Q: What does r²SCAN give for Pd2Cu4Sn (P4/nmm)?
A: The net spin moment is 0.00 μB per atom.

Task: estimate the r²SCAN result for Sc5Mg3Pt2Cd2 (F-43m).
Answer: mean atomic volume 21.7 Å^3/atom

Q: What does r²SCAN give for Pt9Pb (I4/mmm)?
A: The ΔH_f is -0.03 eV/atom.

Q: What does r²SCAN+rVV10 give for TiCuGaAs (P4/nmm)?
A: The mean atomic volume is 15.0 Å^3/atom.

Task: estimate the PBEsol, quasi-harmonic to first order result for Y6NiI10 (P-1).
Answer: PBEsol coefficient of linear thermal expansion (CLTE) at 300 K, averaged over the three axes 22.8 ×10⁻⁶ K⁻¹, Grüneisen γ (PBEsol, 300 K) 0.99 and thermal pressure coefficient αK_T at 300 K (PBEsol) 1.13 MPa/K

Q: What does GGA-PBE give for MgS2O7 (C2/c)?
A: The ΔH_f is -1.62 eV/atom.

Task: estimate the r²SCAN result for ScHfOs2Ir6 (Amm2).
Answer: D_calc 19.35 g/cm³, energy above the lowest-energy combination of other phases 78 meV/atom, E_coh per atom 7.46 eV/atom and D(E_F) 0.61 per eV per atom

Task: estimate the HSE result for LiFeF4 (Pbcn).
Answer: maximum on-site magnetic moment 4.06 Bohr magnetons, magnetisation μ_0M 0.00 T and FM stabilisation energy against the most favourable competing order -47 meV per magnetic atom

Task: estimate the r²SCAN result for Mn3Fe8SiS16 (P-4m2).
Answer: net spin moment 0.82 μB per atom

Task: estimate the r²SCAN result for UHf2ZrN4 (P-6m2).
Answer: mean atomic volume 12.5 Å^3/atom

Q: What does r²SCAN give for GaAl3N4 (P3m1)?
A: The net spin moment is 0.00 μB per atom.

Q: What does DD-r²SCANH with spin-orbit coupling give for Pb2LuSbO6 (R3)?
A: The calculated energy band gap is 4.38 eV.